| Compound | Symmetry | System | Method | Remark | Result |
|---|---|---|---|---|---|
| Rh5W4Zn | P4/mmm | point defect Ag(Rh) (site 2 of 3), 10% Ag-doped | r2SCAN | - | unit cell dimension a 2.756 angstrom; c-axis length 19.11 angstrom; average nearest-neighbor distance at the 12-coordinate dopant site 2.814 angstrom; relative variation of the volume per atom 1.096 % |
| Se2Zr3 | I4/mmm | (100)-oriented surface, 7.3 Å thin film | HSE06 | doubtful: it includes the strain energy of another functional's geometry | E_surf 1.7 J m-2 |
| Si6TaTi2 | C222 | point defect Hf(Ta), 1 out of 4 | rev-vdW-DF2 | doubtful: it includes the strain energy of another functional's geometry | substitution energy E_sub 0.0 eV |
| GeIrMg | P-62m | (10-10)-oriented surface, 22.8 Å thin film | PBEsol | - | electron work function 4.1 eV |
| AsGa2In2N3 | Cm | (010)-oriented surface, 5.1 Å thin film | HSE06 | - | IP 5.5 eV |
| Al7PAs6 | Cm | Sb substituting for P, 1 in 5 | r2SCAN | - | unit cell dimension a 13.29 angstrom; b 4.008 angstrom; c-axis length 12.02 angstrom; average nearest-neighbor distance at the 4-coordinate dopant site 2.608 angstrom; relative variation of the volume per atom 1.049 % |
| GaIr2Nb2Sb | I-42d | - | r2SCAN+rVV10 | - | calculated band gap Eg 0.6 eV |
| Al5MnRh6 | Cmmm | (010)-oriented surface, 6.3 Å thin film | LDA | - | calculated band gap Eg 0.0 eV |
| Au2ZnAl2 | Pmmn | - | HSE06 | - | near-Fermi-level density of states (DOS, window half-width ≈ 0.2 eV) 0.204 states/eV per atom |
| Ag3Al2Au8 | Cmmm | (010)-oriented surface, 14.9 Å thin film | HSE12 | doubtful | electron work function 4.3 eV |
| Ta6FeAlGa | P-6 | - | SevenNet-l3i5 (machine-learned potential) | - | ΔHf -0.2 eV atom⁻¹ |
| AuGa3Ni4 | P4/mmm | neutral point defect Au(Ni), 32-site supercell | r2SCAN | - | average displacement of first-nearest-neighbor atoms away from the defect site 0.071 angstrom; largest atomic shift in the host crystal 0.205 angstrom |
| Al6P2As3Sb | Pm | Si substituting for P (site 2 of 2), 1 in 8 | optB86b-vdW | doubtful: it includes the strain energy of another functional's geometry | substitution energy E_sub 2.2 eV |
| C54 TiGe2 | Fddd | - | TPSS | doubtful: it includes the strain energy of another functional's geometry | ΔHf -0.5 eV atom⁻¹ |
| PtS2 | - | point defect Fe(Pt) in a sheet, 8.33% Fe-doped | r2SCAN | - | thickness t measured between outermost atomic centres 2.492 angstrom; average nearest-neighbor distance at the 6-coordinate dopant site 2.321 angstrom; per-atom area change ΔA/A0 -0.844 % |
| InTi3 | Pm-3m | - | r2SCAN | - | near-Fermi-level density of states (DOS, window half-width ≈ 0.4 eV) 1.228 states/eV per atom |
| AlGa3N2P2 | Amm2 | point defect Zn(Ga) (site 1 of 2), 1 out of 18 | PBEsol | - | substitution energy E_sub 0.7 eV |
| C2HfN3Ti4 | C2/m | neutral point defect V(N) (next to 1 Hf and 5 Ti), 30-site supercell | optPBE-vdW | - | near-Fermi-level density of states (DOS, window half-width ≈ 0.4 eV) 0.345 states/eV per atom |
| CrRu2Zn | P4/mmm | (110) surface, 8.1 Å film | HISS | - | calculated band gap Eg 0.0 eV |
| Ca3Ga3HfIr3Ti2 | Imm2 | - | HSE06 | doubtful | electron effective mass 0.94 m0 |
| Ba3Mg2 | P4/mmm | - | LDA | doubtful: it includes the strain energy of another functional's geometry | ΔHf 0.0 eV atom⁻¹ |
| Ge6SSe4Te | P1 | neutral point defect V(Se) (site 2 of 4), 24-atom supercell, referenced to the pure elements | r2SCAN | doubtful: it includes the strain energy of another functional's geometry | formation energy E_f 1.6 eV |
| Pb5S2Se2Te | Cm | - | PBEsol | - | calculated largest eigenvalue gap in the neighborhood of the Fermi level 0.269 eV; calculated occupied-unoccupied gap 0.269 eV |
| HfSi2Ta2Zr | I4mm | (100)-oriented surface, 5.7 Å thin film | HSE06 | - | near-Fermi-level density of states (DOS, window half-width ≈ 0.2 eV) 0.793 states/eV per atom |